Computed values

DFT-r2SCAN run on tetragonal BaLa2MnTeS4 (I4/mcm) finished: formation energy from the elements = -2.04 eV atom⁻¹
r2SCAN+U run on rhombohedral LaNpO4 (R-3m) finished: formation energy from the elements = -3.58 eV atom⁻¹
DFT-PBEsol run on rhombohedral SrCu2Ga (R-3m) finished: formation energy from the elements = -0.25 eV atom⁻¹
r2SCANh run on monoclinic NdTiTaO6 (Pc) finished: formation energy from the elements = -3.47 eV atom⁻¹
DFT-r2SCAN run on ScAl3O6 (C2/m) finished: formation energy from the elements = -3.37 eV atom⁻¹
DFT-r2SCAN run on L12 Ni3Cu finished: formation energy from the elements = 0.05 eV atom⁻¹
DFT-r2SCAN run on cubic Sr3Pt3P8 (I-43m) finished: formation energy from the elements = -0.93 eV atom⁻¹
DFT-r2SCAN run on tetragonal Pt4SeS3 (P-4m2) finished: formation energy from the elements = -0.49 eV atom⁻¹
DFT-PBEsol run on trigonal Hg2Ta3Se6 (P3m1) finished: formation energy from the elements = -0.66 eV atom⁻¹
DFT-HSE06 run on tetragonal PdGe2O6 (P4_2/mnm) finished: formation energy from the elements = -1.21 eV atom⁻¹
r2SCANh run on ZnWO4 (P2/c) finished: formation energy from the elements = -2.13 eV atom⁻¹; vs expt.: formation enthalpy -2.12 eV/atom (298 K)
DFT-r2SCAN run on cubic Os7Ga12Al12 (Pm-3) finished: formation energy from the elements = -0.31 eV atom⁻¹
DFT-r2SCAN run on hexagonal SiC (P6_3) finished: formation energy from the elements = -0.21 eV atom⁻¹; vs expt.: SiC (β, cubic, F-43m): formation enthalpy -65.3 kJ/mol (298 K)
DFT-r2SCAN run on orthorhombic Ca3Fe2O7 (Cmc2_1) finished: formation energy from the elements = -2.43 eV atom⁻¹
r2SCAN+U run on monoclinic Ba2YCoO5 (P2_1/c) finished: formation energy from the elements = -2.79 eV atom⁻¹
r2SCAN+rVV10 run on Cs2CdSiSe4 (Pca21) finished: formation energy from the elements = -1.04 eV atom⁻¹
r2SCANh run on rhombohedral FeMoO3 (R-3) finished: formation energy from the elements = -1.83 eV atom⁻¹
DFT-HSE06 run on monoclinic Ga5Al3O12 (Cm) finished: formation energy from the elements = -2.40 eV atom⁻¹
r2SCAN+rVV10 run on SbOF (P21/c) finished: formation energy from the elements = -1.94 eV atom⁻¹
DFT-r2SCAN run on orthorhombic BiB3O6, non-spin-polarized finished: formation energy from the elements = -2.28 eV atom⁻¹
DFT-r2SCAN run on orthorhombic HoScRu2B4 (Pmn2_1) finished: formation energy from the elements = -0.71 eV atom⁻¹
r2SCAN+rVV10 run on hexagonal CdB4N4 (P-6m2) finished: formation energy from the elements = -1.21 eV atom⁻¹
DFT-r2SCAN run on TbGaAl (P-6m2) finished: formation energy from the elements = -0.67 eV atom⁻¹
vdW-DF3-opt2 run on orthorhombic Ac2OTe4 (Amm2) finished: formation energy from the elements = -1.68 eV atom⁻¹